Ti2PtS3Se3 [P3m1, trigonal] | rVV10 | elastic constant C33 37.36 GPa | elastic constant C44 12.89 GPa | Poisson's ratio (Hill) 0.260
AuInS2 [R-3m, rhombohedral] | LDA | elastic constant C33 270.1 GPa | elastic constant C44 5.09 GPa | Poisson's ratio (Hill) 0.404
SnGe3C2 [P3m1] | HSE06 | elastic constant C33 264.4 GPa | elastic constant C44 68.08 GPa | Poisson's ratio (Hill) 0.230 | hardness (Vickers, empirical estimate) 10.90 GPa | vL (polycrystal) 5.892 km/s | polycrystalline transverse sound velocity 3.491 km/s
SrZrSO6 [P312, trigonal] | PBEsol | elastic constant C33 116.5 GPa | elastic constant C44 39.82 GPa | Poisson's ratio (Hill) 0.311 | vL (polycrystal) 6.277 km/s | polycrystalline transverse sound velocity 3.287 km/s | elastic Debye temperature θD 466.1 K
Zr2Pt2Se7Te [P3m1, trigonal] | rVV10 | elastic constant C33 40.58 GPa | elastic constant C44 15.39 GPa | Poisson's ratio (Hill) 0.261
Mg3TaIr4 [P4/mmm, tetragonal] | PBEsol | elastic constant C33 272.2 GPa | elastic constant C44 116.7 GPa | Poisson's ratio (Hill) 0.275 | vL (polycrystal) 4.779 km/s | polycrystalline transverse sound velocity 2.663 km/s | elastic Debye temperature θD 359.2 K
SrYZn2Ga2 [P-3m1, trigonal] | PBEsol | elastic constant C33 75.90 GPa | elastic constant C44 32.81 GPa | Poisson's ratio (Hill) 0.206 | vL (polycrystal) 4.451 km/s | polycrystalline transverse sound velocity 2.708 km/s | elastic Debye temperature θD 319.5 K
BaRuP [P4/nmm, tetragonal] | HSE06 | elastic constant C33 37.82 GPa | elastic constant C44 3.40 GPa | Poisson's ratio (Hill) 0.273
Ba2AuO2Br [R-3m, rhombohedral] | BEEF-vdW | elastic constant C33 58.06 GPa | elastic constant C44 11.10 GPa | Poisson's ratio (Hill) 0.339 | vL (polycrystal) 3.109 km/s | polycrystalline transverse sound velocity 1.536 km/s | elastic Debye temperature θD 168.4 K
CdPt5Sb [P4/mmm, tetragonal] | HSE12 | elastic constant C33 252.7 GPa | elastic constant C44 83.10 GPa | Poisson's ratio (Hill) 0.353 | vL (polycrystal) 4.114 km/s | polycrystalline transverse sound velocity 1.959 km/s | elastic Debye temperature θD 254.0 K
BaInSiF [P4/nmm, tetragonal] | PBEsol | elastic constant C33 55.01 GPa | elastic constant C44 16.33 GPa | Poisson's ratio (Hill) 0.307 | vL (polycrystal) 3.694 km/s | polycrystalline transverse sound velocity 1.949 km/s | elastic Debye temperature θD 228.1 K
Zr3Sc3Ru2Au4 [I4/mmm, tetragonal] | r²SCAN | elastic constant C33 190.3 GPa | elastic constant C44 47.22 GPa | Poisson's ratio (Hill) 0.358 | vL (polycrystal) 4.429 km/s | polycrystalline transverse sound velocity 2.084 km/s | elastic Debye temperature θD 263.1 K